Simulation summary

NH2O⁻-mediated Si–N bond breaking in the SiF3-NHSiH3 cluster model of silicon nitride in water, 3 further explicit waters, etchant at 1 mol/L, associative path by ωB97M-V/C-PCM//B3LYP-D4 (remark: this method missed its lab check) -> reactant-complex free energy at 25 °C, referenced to the free reactants -6.9 kJ mol⁻¹, Gibbs free energy of the first transition state (Si-N bond formation and H transfer) relative to the separated reactants at 25 °C 5.5 kJ mol⁻¹, G_rel of the 1st intermediate (adduct, T = 25 °C, referenced to separated reactants) -42.5 kJ mol⁻¹, Gibbs energy of the second transition state relative to the separated reactants (Si-O forms and Si-N breaks, 25 °C) -23.9 kJ/mol, ΔG of the second intermediate vs. separated reactants (adduct, 25 °C) -76.6 kJ mol⁻¹, free-energy change at 25 °C on going from the isolated reactants to the third transition state (formation of the Si-O bond) -43.7 kJ mol⁻¹
clean (100)-oriented TiN surface, full inhibitor layer of HCOOH (bound by HCOOH → CHO2* + ½ H2), 1.78 nm² cell, 5.6 molecules per nm² by r²SCAN+rVV10 (remark: its electronic state is in doubt) -> workfunction 3.49 eV
gas-phase dissociative ionization e⁻ + RuCp(SiH3)(CO) → RuCp(SiH3)⁺ (rearranged) + CO + 2 e⁻ by ωB97M-V//ωB97X-D3(BJ) (remark: not checked against measurements) -> thermochemical threshold E_th(0 K) 9.06 eV
isolated neutral Nb–Sn atom pair, lowest electronic state found, classical scattering by the repulsive part of the potential, Nb striking Sn at rest, by laboratory energy by scalar-relativistic r²SCAN (remark: not checked against measurements) -> nuclear stopping cross-section ε_n at an incident energy of 178 eV 470 eV Å², nuclear stopping cross-section ε_n at an incident energy of 535 eV 881 eV Å², nuclear stopping cross-section ε_n at an incident energy of 1783 eV 1640 eV Å², nuclear stopping cross-section ε_n at an incident energy of 5348 eV 2650 eV Å²
alpha-quartz SiO2 (P3221), interstitial Si, charge +3, spin 1/2, about C1 symmetry, nucleus: O with 2 Si at 1.60 to 1.64 Å, 3.02 Å from the atom with the most spin by HSE06 (remark: this charge is never the stable one) -> p-orbital spin population in the atom's PAW sphere 0.018 electrons
the reaction MoOCl4* → MoCl4* + O* on Si-terminated tetragonal MoSi2(112) by harmonic transition-state theory on RPBE//rev-vdW-DF2 (remark: the surface itself rearranges; an earlier saddle may be higher; it probably has a faster way to split; only an estimate, as no saddle converged; further bonds break past the saddle) -> log10(k_1/s⁻¹), forward step, T = 200 °C 5.6, log10(k_1/s⁻¹), forward step, T = 300 °C 6.7, log10(k_1/s⁻¹), forward step, T = 400 °C 7.6, base-10 logarithm of the per-site reverse rate constant in s⁻¹ at 300 °C and unit coverages 6.0, log10 of the reactive sticking coefficient at 300 °C 0.0
a-HfO2 (6.7 OH/nm²), reaction O-H* + HfCpCl3 → O-HfCl3* + CpH (HfCpCl3 = trichloro(cyclopentadienyl)hafnium), 1.19 nm² cell by r²SCAN+rVV10 (remark: this method missed its lab check on barriers; one patch of a glass that a learned potential made) -> E_TS − E_IS, with the adsorbed state as initial state (IS) 1.17 eV, E_TS − E(separated reactants) -1.24 eV
zinc(II) oxide (P63mc, No. 186), wurtzite structure, in shear on (11-20) along [0001], other stresses relaxed by r2SCAN (remark: past the first instability in r2SCAN) -> shortest Zn–O bond length at peak stress among bonds present in the unstrained crystal 1.95 Å, maximum Zn–O bond length at peak stress (bonds as defined in the unstrained crystal) 2.01 Å
Ir(C2H4)_ads → Ir_ads + C2H4_ads step on the Al/Ir-terminated IrAl(110) surface by rev-vdW-DF2 (remark: this method missed its lab check; no saddle was found on the path) -> barrier along the proposed path, relative to the adsorbed reactant 1.11 eV
decomposition of the NH adsorbate to H and N adatoms on cobalt (0001) by RPBE//rev-vdW-DF2 (remark: not checked against measurements) -> energy of reaction with all species adsorbed separately 0.20 eV
reaction 2 Ni(iPr-dad)2(g) + SiHCl3(g) → Ni2Si(s) + 4 CH3CHCH2(g) + 4 CH3CN(g) + 4 C2H4(g) + 4 HCN(g) + 3 H2(g) + 3 HCl(g), iPr-dad: 1,4-diisopropyl-1,4-diazabutadiene by r²SCAN+rVV10//rev-vdW-DF2 (remark: this method missed its lab check, putting depositions too far uphill) -> ZPE-uncorrected reaction energy (electronic energies only) 17.80 eV, ΔG_rxn (200 °C, each gas at 1 bar) 0.72 eV, ΔG_rxn (300 °C, each gas at 1 bar) -2.38 eV, ΔG_rxn (400 °C, each gas at 1 bar) -5.48 eV
pseudomorphic Re on Zr(0001), 3 monolayers by r²SCAN+rVV10 (remark: the slab's magnetism may be an artefact) -> electron work function 4.47 eV, closest film–substrate contact to Zr, first film layer 2.79 Å, absolute Hirshfeld spin moment per atom of the top layer 0.01 μB, d-band center of the topmost atomic layer (E_F = 0) -1.21 eV
rutile SnO2 (P42/mnm), P on O's site by r2SCAN -> unpaired electron count at charge +5 0.0, unpaired electron count at charge +3 0.0, unpaired electron count at charge +1 0.0, unpaired electron count at charge 0 1, m_loc(P), q = 0, PAW-sphere projection 0.40 μB
gas-phase dissociation BCl3(thf)⁺ → BCl3 + THF⁺, thf: tetrahydrofuran by ωB97M-V//ωB97X-D3(BJ) (remark: not checked against measurements) -> 0 K dissociation energy 0.38 eV
the reaction Ta(CH3O)5(g) + 2/3 Si3H8(g) → TaSi2(s) + 5 CO(g) + 61/6 H2(g) by ωB97M(2) with measured sublimation enthalpies and rev-vdW-DF2's formation energy of the solid (remark: the same calculation in ωB97M-V missed its lab check) -> reaction enthalpy at 298 K 6.97 eV
SiN(a) → N(a) + Si(a) dissociation step on the Si-terminated (112) facet of tetragonal WSi2 by harmonic transition-state theory on RPBE//rev-vdW-DF2 (remark: the surface itself rearranges; the saddle has no imaginary mode on a rigid slab) -> log10(k_1/s⁻¹), forward step, T = 200 °C 7.7, log10(k_1/s⁻¹), forward step, T = 300 °C 8.7, log10(k_1/s⁻¹), forward step, T = 400 °C 9.3